Q: What does TASK on r2SCAN geometries give for GaSb (F-43m) with Si on 3.12% of the Ga sites (5.5×10²⁰ cm⁻³) (periodic array of neutral dopants, at the undoped r2SCAN+rVV10 lattice, no spin-orbit coupling) (remark: not checked against measurements)?
A: The ΔEV on doping (host-core aligned) is -0.051 eV, the spectral weight PKm(k) of the valence band edge state is 99 %, the fraction of the valence band edge state on silicon is 0.3 %, the doping-induced conduction band edge shift (aligned at the host cores) is -0.080 eV, the CBM spectral weight is 98 % and the Si share of the CB edge is 4.6 %.

Q: What does HSE06 on r2SCAN geometries give for B-doped In2O3 (Ia-3, 9.5×10²⁰ cm⁻³, 3.12% of In sites substituted) (periodic array of neutral dopants, site beside 6 O, at the undoped r2SCAN lattice, site symmetry 1, no spin-orbit coupling) (remark: not checked against measurements; another form is close in energy, and other methods may prefer it)?
A: The ΔEV on doping (host-core aligned) is 0.037 eV, the spectral weight PKm(k) of the valence band edge state is 83 %, the fraction of the valence band edge state on boron is 0.0 %, the doping-induced conduction band edge shift (aligned at the host cores) is 0.035 eV, the CBM spectral weight is 94 % and the B share of the CB edge is 0.3 %.

Task: estimate the TASK on r2SCAN geometries result for substitutionally C-doped InAlP2 (P-4m2, 1.56% of P sites, 3.4×10²⁰ cm⁻³) (ordered alloy, periodic array of neutral dopants, at the undoped r2SCAN lattice, no spin-orbit coupling) (remark: not checked against measurements).
Answer: ΔEV on doping (host-core aligned) 0.037 eV, spectral weight PKm(k) of the valence band edge state 99 %, fraction of the valence band edge state on carbon 1.7 %, doping-induced conduction band edge shift (aligned at the host cores) 0.024 eV, CBM spectral weight 99 % and C share of the CB edge 1.2 %

Task: estimate the HSE06 on r2SCAN geometries result for Si3Ge:Tl (P-4m2, [Tl] = 3.8×10²⁰ cm⁻³, 3.12% of Ge sites) (ordered alloy, periodic array of neutral dopants, at the undoped r2SCAN lattice, no spin-orbit coupling) (remark: not checked against measurements).
Answer: ΔEV on doping (host-core aligned) 0.196 eV, spectral weight PKm(k) of the valence band edge state 75 %, fraction of the valence band edge state on thallium 8.4 %, doping-induced conduction band edge shift (aligned at the host cores) 0.016 eV, CBM spectral weight 99 % and Tl share of the CB edge 1.3 %

Q: What does HSE06 on r2SCAN geometries give for 3C-SiC (F-43m) with O on 3.12% of the C sites (1.5×10²¹ cm⁻³) (periodic array of neutral dopants, at the undoped r2SCAN lattice, site symmetry 3m, no spin-orbit coupling) (remark: not checked against measurements; another form is close in energy, and other methods may prefer it)?
A: The ΔEV on doping (host-core aligned) is -0.131 eV, the spectral weight PKm(k) of the valence band edge state is 96 %, the fraction of the valence band edge state on oxygen is 0.8 %, the doping-induced conduction band edge shift (aligned at the host cores) is -0.180 eV, the CBM spectral weight is 96 % and the O share of the CB edge is 1.5 %.

Q: What does HSE06 on r2SCAN geometries give for hexagonal SiC (4H, P6₃mc) containing 7.6×10²⁰ Ti atoms/cm³ in place of 1.56% of the C atoms (periodic array of neutral dopants, site beside 4 Si (quasi-cubic), at the undoped r2SCAN lattice, site symmetry m, no spin-orbit coupling) (remark: not checked against measurements)?
A: The ΔEV on doping (host-core aligned) is -0.089 eV, the spectral weight PKm(k) of the valence band edge state is 86 %, the fraction of the valence band edge state on titanium is 1.4 %, the doping-induced conduction band edge shift (aligned at the host cores) is 0.068 eV, the CBM spectral weight is 75 % and the Ti share of the CB edge is 9.5 %.

Task: estimate the TASK on r2SCAN geometries result for Si (Fd-3m) with O on 0.781% of the Si sites (3.9×10²⁰ cm⁻³) (periodic array of neutral dopants, at the undoped r2SCAN lattice, site symmetry mm2, no spin-orbit coupling) (remark: not checked against measurements).
Answer: ΔEV on doping (host-core aligned) -0.042 eV, spectral weight PKm(k) of the valence band edge state 90 %, fraction of the valence band edge state on oxygen 0.6 %, doping-induced conduction band edge shift (aligned at the host cores) 0.003 eV, CBM spectral weight 93 % and O share of the CB edge 0.6 %

Task: estimate the LAK on r2SCAN geometries result for GaAlAs2:C (P-4m2, [C] = 6.8×10²⁰ cm⁻³, 6.25% of Ga sites) (ordered alloy, periodic array of neutral dopants, at the undoped r2SCAN lattice, no spin-orbit coupling) (remark: not checked against measurements).
Answer: ΔEV on doping (host-core aligned) -0.011 eV, spectral weight PKm(k) of the valence band edge state 97 %, fraction of the valence band edge state on carbon 0.6 % and difference in valence band edge energy between spin channels (minority minus majority) 0.013 eV

Task: estimate the r2SCAN result for anatase TiO2 (I41/amd) with Si/(Si+Ti) = 1.56% (4.6×10²⁰ cm⁻³) (periodic array of neutral dopants, at the undoped r2SCAN lattice, no spin-orbit coupling) (remark: not checked against measurements).
Answer: ΔEV on doping (host-core aligned) 0.013 eV, spectral weight PKm(k) of the valence band edge state 98 %, fraction of the valence band edge state on silicon 0.0 %, doping-induced conduction band edge shift (aligned at the host cores) 0.021 eV, CBM spectral weight 98 % and Si share of the CB edge 0.0 %

Q: What does TASK on r2SCAN geometries give for C-substituted InSb (F-43m, 6.25% C occupancy on the Sb site, 9.0×10²⁰ cm⁻³) (periodic array of neutral dopants, at the undoped r2SCAN+rVV10 lattice, no spin-orbit coupling) (remark: not checked against measurements)?
A: The ΔEV on doping (host-core aligned) is 0.017 eV, the spectral weight PKm(k) of the valence band edge state is 93 %, the fraction of the valence band edge state on carbon is 2.5 %, the doping-induced conduction band edge shift (aligned at the host cores) is -0.360 eV, the CBM spectral weight is 87 % and the C share of the CB edge is 5.1 %.

Task: estimate the HSE06 on r2SCAN geometries result for BAs (F-43m) with Ge on 6.25% of the As sites (2.3×10²¹ cm⁻³) (periodic array of neutral dopants, at the undoped r2SCAN lattice, no spin-orbit coupling) (remark: not checked against measurements).
Answer: ΔEV on doping (host-core aligned) 0.324 eV, spectral weight PKm(k) of the valence band edge state 96 %, fraction of the valence band edge state on germanium 6.6 %, doping-induced conduction band edge shift (aligned at the host cores) 0.150 eV, CBM spectral weight 99 % and Ge share of the CB edge 2.6 %

Q: What does TASK on r2SCAN+rVV10 geometries give for I-doped 2H-MoSe2 (P63/mmc) with 1% of Se sites substituted (3.2×10²⁰ cm⁻³) (bulk layered crystal, periodic array of neutral dopants, at the undoped r2SCAN+rVV10 lattice, no spin-orbit coupling) (remark: not checked against measurements; its carriers are neither clearly free nor bound)?
A: The ΔEV on doping (host-core aligned) is -0.010 eV, the spectral weight PKm(k) of the valence band edge state is 99 %, the fraction of the valence band edge state on iodine is 0.1 % and the difference in valence band edge energy between spin channels (minority minus majority) is 0.017 eV.

Q: What does r2SCAN give for Al-substituted GaSb (F-43m, 3.12% Al occupancy on the Ga site, 5.5×10²⁰ cm⁻³) (periodic array of neutral dopants, at the undoped r2SCAN+rVV10 lattice, no spin-orbit coupling) (remark: not checked against measurements)?
A: The ΔEV on doping (host-core aligned) is -0.011 eV, the spectral weight PKm(k) of the valence band edge state is 100 %, the fraction of the valence band edge state on aluminum is 0.4 %, the doping-induced conduction band edge shift (aligned at the host cores) is 0.037 eV, the CBM spectral weight is 99 % and the Al share of the CB edge is 0.4 %.

Q: What does r2SCAN give for MgZnO2 (Pmc21) with Zr on 6.25% of the Zn sites (1.3×10²¹ cm⁻³) (ordered alloy, periodic array of neutral dopants, at the undoped r2SCAN lattice, no spin-orbit coupling) (remark: not checked against measurements)?
A: The ΔEV on doping (host-core aligned) is -0.072 eV, the spectral weight PKm(k) of the valence band edge state is 83 % and the fraction of the valence band edge state on zirconium is 0.1 %.

Q: What does r2SCAN give for ZnO:Ge (P63mc, [Ge] = 2.6×10²¹ cm⁻³, 6.25% of Zn sites) (periodic array of neutral dopants, at the undoped r2SCAN lattice, site symmetry m, no spin-orbit coupling) (remark: not checked against measurements)?
A: The ΔEV on doping (host-core aligned) is -0.074 eV, the spectral weight PKm(k) of the valence band edge state is 64 % and the fraction of the valence band edge state on germanium is 0.7 %.

Q: What does TASK on r2SCAN geometries give for Zn2SnO4 (P4122) with Zr on 3.12% of the Zn sites (7.7×10²⁰ cm⁻³) (periodic array of neutral dopants, site beside 6 O, at the undoped r2SCAN lattice, site symmetry 2, no spin-orbit coupling) (remark: not checked against measurements; another form is close in energy, and other methods may prefer it)?
A: The ΔEV on doping (host-core aligned) is -0.019 eV, the spectral weight PKm(k) of the valence band edge state is 86 %, the fraction of the valence band edge state on zirconium is 0.0 %, the doping-induced conduction band edge shift (aligned at the host cores) is -0.089 eV, the CBM spectral weight is 98 % and the Zr share of the CB edge is 0.6 %.

Q: What does r2SCAN give for InAlP2:Be (P-4m2, [Be] = 6.8×10²⁰ cm⁻³, 6.25% of In sites) (ordered alloy, periodic array of neutral dopants, at the undoped r2SCAN lattice, no spin-orbit coupling) (remark: not checked against measurements)?
A: The ΔEV on doping (host-core aligned) is 0.046 eV, the spectral weight PKm(k) of the valence band edge state is 98 %, the fraction of the valence band edge state on beryllium is 0.5 %, the doping-induced conduction band edge shift (aligned at the host cores) is 0.064 eV, the CBM spectral weight is 99 % and the Be share of the CB edge is 0.9 %.